compound, symmetry, case, method, result, measured
rhombohedral Ba4Bi2CdZnO12, "R-3m, rhombohedral", -, r²SCAN+rVV10, theoretical density 7.59 g/cm^3; E_compound − E_competing phases 68 meV/atom; cohesive energy (E_coh) 4.50 eV/atom; total density of states (TDOS) at EF 0.44 per eV per atom, -
trigonal Ac2O3 (actinium oxide), "P-3m1, trigonal", -, r2SCAN, theoretical density 9.09 g/cm^3; E_compound − E_competing phases -463 meV/atom; cohesive energy (E_coh) 6.70 eV/atom, "density = 9.19 g/cm³ (hexagonal La2O3 type, X-ray diffraction)"
trigonal Rh-Zn-Al compound Rh3Zn2Al, "P-3m1, trigonal", -, r2SCAN, theoretical density 9.76 g/cm^3; E_compound − E_competing phases 1 meV/atom; cohesive energy (E_coh) 4.53 eV/atom; total density of states (TDOS) at EF 0.32 per eV per atom, -
trigonal MgTi2N3 (magnesium titanium nitride), "P-3m1, trigonal", -, r2SCAN, theoretical density 4.65 g/cm^3; E_compound − E_competing phases 0 meV/atom; cohesive energy (E_coh) 5.94 eV/atom; total density of states (TDOS) at EF 0.25 per eV per atom, -
tetragonal CeCmO4, "I4_1/amd, tetragonal", -, r2SCAN, theoretical density 9.44 g/cm^3; E_compound − E_competing phases 8 meV/atom; cohesive energy (E_coh) 6.55 eV/atom, -
cubic Sc-Au-Sn compound ScAu2Sn, "Fm-3m, cubic", -, r2SCAN, theoretical density 11.81 g/cm^3; E_compound − E_competing phases 108 meV/atom; cohesive energy (E_coh) 4.11 eV/atom; total density of states (TDOS) at EF 0.33 per eV per atom, -
orthorhombic Si2(CN2)N2, "Aea2, orthorhombic", -, r2SCAN, theoretical density 2.23 g/cm^3; E_compound − E_competing phases 85 meV/atom; cohesive energy (E_coh) 5.93 eV/atom, -
rhombohedral ScSnS3 (scandium tin sulfide), "R-3, rhombohedral", -, r2SCAN, theoretical density 3.48 g/cm^3; E_compound − E_competing phases 70 meV/atom; cohesive energy (E_coh) 4.50 eV/atom, -
orthorhombic La-Au-Cd compound La2Au6Cd, "Fmmm, orthorhombic", no spin, r2SCAN, theoretical density 13.17 g/cm^3; cohesive energy (E_coh) 3.92 eV/atom; total density of states (TDOS) at EF 0.497 per eV per atom, -
trigonal Sb5Te4, "P-3m1, trigonal", -, r2SCAN, theoretical density 6.39 g/cm^3; E_compound − E_competing phases 63 meV/atom; cohesive energy (E_coh) 2.45 eV/atom; total density of states (TDOS) at EF 0.48 per eV per atom, -
cubic Mn-Fe-Co compound MnFe3Co4, "Im-3m, cubic", -, r2SCAN, theoretical density 8.27 g/cm^3; E_compound − E_competing phases -2 meV/atom; cohesive energy (E_coh) 4.75 eV/atom; total density of states (TDOS) at EF 0.17 per eV per atom, -
tetragonal Na-Hg-Zn compound NaHg6Zn, "I-42m, tetragonal", -, r²SCAN+rVV10, theoretical density 10.90 g/cm^3; E_compound − E_competing phases 114 meV/atom; cohesive energy (E_coh) 0.91 eV/atom; total density of states (TDOS) at EF 0.31 per eV per atom, -
tetragonal NaLiCa4Sb2O2, "P-4m2, tetragonal", -, r²SCAN+rVV10, theoretical density 3.56 g/cm^3; E_compound − E_competing phases 94 meV/atom; cohesive energy (E_coh) 4.14 eV/atom, -
rhombohedral Hf3Be2C4 (hafnium beryllium carbide), "R-3m, rhombohedral", -, r2SCAN, theoretical density 10.38 g/cm^3; E_compound − E_competing phases 35 meV/atom; cohesive energy (E_coh) 7.16 eV/atom; total density of states (TDOS) at EF 0.10 per eV per atom, -
monoclinic AgGeSbS3, "P2_1/c, monoclinic", -, r2SCAN, theoretical density 4.67 g/cm^3; E_compound − E_competing phases 63 meV/atom; cohesive energy (E_coh) 3.26 eV/atom, -
monoclinic AgZnGeTe3, "P2_1/c, monoclinic", -, r2SCAN, theoretical density 5.52 g/cm^3; E_compound − E_competing phases 36 meV/atom; cohesive energy (E_coh) 2.72 eV/atom, -